First-principles data

AlGaSb2 (No. 160), 2/2 superlattice
functional: DFT-PBEsol
volume: 28.9 Å³ per atom